Formula	Space group	Functional	Remark	Formation energy referenced to the I4/mmm phases of Cs2K2OI2 and Cs2Na2OI2 [meV/atom]
Cs2I2KNaO	Immm	DFT-LDA	doubtful: it includes the strain energy of another functional's geometry	-1.594